SnSb₂As in Pmm2, No. 25 by DFT-PBEsol (remark: doubtful: the cell and its end members may not have kept one structure) → ΔH_mix relative to SnSb₃ (Pmm2) and SnAs₃ (Pmm2) 12.75 meV/atom